According to rev-vdW-DF2, the surface reaction cyclo[C(CH)CCCCHCH](ads) → cyclo[C(C)CCCCHCH](ads) + H(ads) on Ru(10-15) has a C-H distance in the transition state (breaking bond) of 1.59 Å, a magnitude of the transition state's imaginary frequency (rigid slab) of 826 cm-1, a net Bader charge on the adsorbate in the transition state of -1.29 e and a zero-point correction to the forward barrier of -0.12 eV.

At the rev-vdW-DF2 level, the reaction Mo(PhEt)2* + O* → Mo(cyclo[C(CHCH3)CHCHCHCHCH])(PhEt)* + OH* on Mo(111) (PhEt: ethylbenzene) shows a C-H distance in the transition state (breaking bond) of 1.44 Å, a H-O distance in the transition state (forming bond) of 1.30 Å, a magnitude of the transition state's imaginary frequency (rigid slab) of 1456 cm-1, a net Bader charge on the adsorbate in the transition state of -2.08 e and a zero-point correction to the forward barrier of -0.15 eV.

At the rev-vdW-DF2 level, CHCHCHCHCO* → CCHCHCHCO* + H* on Rh(111) shows a C-H distance in the transition state (breaking bond) of 1.56 Å, a magnitude of the transition state's imaginary frequency (rigid slab) of 772 cm-1, a net Bader charge on the adsorbate in the transition state of -0.65 e and a zero-point correction to the forward barrier of -0.15 eV.